DFT results

PW91 gives Al<sub>3</sub>Pt<sub>2</sub> in P-3m1 an electronic density of states near the Fermi level (within about 0.2 eV) of 0.173 states/eV per atom.
PW91 gives a sheet of Pt2Se3Te in P3m1 (2 layers) an electronic density of states near the Fermi level (within about 0.2 eV) of 0.266 states/eV per atom.
DFT (PBEsol) gives the (100) surface plane of Co<sub>3</sub>Pd in Imm2 (film 5.1 angstroms in thickness) an electronic density of states near the Fermi level (within about 0.2 eV) of 1.250 states/eV per atom, a degree of spin polarisation around E<sub>F</sub> of -74.00 % and a largest local magnetic moment (spin contribution) of 1.998 Bohr magnetons.
DFT (PBE) gives the (001) surface of C49 TiSi2 in Cmcm (5.4 Å film) (remark: doubtful) an electronic density of states near the Fermi level (within about 0.2 eV) of 0.477 states/eV per atom.
r2SCAN+rVV10 gives the (10-10) surface plane of IrMn<sub>3</sub> in P6<sub>3</sub>/mmc (film 4.5 angstroms in thickness) (remark: doubtful) an electronic density of states near the Fermi level (within about 0.2 eV) of 1.240 states/eV per atom.
DFT (PBEsol) predicts that the (10-10) surface plane of dhcp Al (film 9.9 angstroms in thickness) has an electronic density of states near the Fermi level (within about 0.2 eV) of 0.436 states/eV per atom.
DFT (PBEsol) predicts that the (11-20) surface plane of In<sub>2</sub>PSb in R-3m (film 4.0 angstroms in thickness) (remark: doubtful) has an electronic density of states near the Fermi level (within about 0.2 eV) of 0.303 states/eV per atom.
DFT (PBE) gives the (110) surface plane of GaSb in P4/mmm (film 5.8 angstroms in thickness) (remark: doubtful) an electronic density of states near the Fermi level (within about 0.2 eV) of 0.353 states/eV per atom.
PW91 predicts that the (110) surface of B33 ZrNi in Cmcm (9.4 Å film) has an electronic density of states near the Fermi level (within about 0.2 eV) of 0.818 states/eV per atom.
DFT (PBEsol) gives the (100) surface plane of IrSi<sub>2</sub>Ta in Pmn2<sub>1</sub> (film 8.3 angstroms in thickness) an electronic density of states near the Fermi level (within about 0.2 eV) of 0.573 states/eV per atom.
DFT (PBE) predicts that the (010) surface plane of N<sub>3</sub>NbTa<sub>2</sub> in Ima2 (film 13.4 angstroms in thickness) has an electronic density of states near the Fermi level (within about 0.2 eV) of 0.354 states/eV per atom.
DFT (r2SCAN) predicts that a slab cut parallel to the (10-11) plane of OTi<sub>2</sub> (≈11 Å thick, Ti → Co substitution at the outermost Ti sites) has an electronic density of states near the Fermi level (within about 0.2 eV) of 0.446 states/eV per atom.